[hybrid DFT (HSE06)] La3Ni2S6 [I4/mmm], +1.2% biaxial strain in the (001) plane: volume per atom = 22.4 Å^3/atom
[DFT (r2SCAN)] SnGe5Se12 [C2, no. 5], +2% uniaxial strain along [100]: volume per atom = 31.1 Å^3/atom
[hybrid DFT (HSE06)] HfPt2SSe5 [P3m1, no. 156]: calculated Eg (direct) = 1.413 eV
[DFT-PBEsol] In3NP2 [P3m1, no. 156]: Hill-averaged shear modulus GH = 31.03 GPa, modulus of elasticity (Hill average) = 82.10 GPa, C11 = 120.1 GPa, C12 = 53.79 GPa, C13 = 49.75 GPa, C33 = 150.4 GPa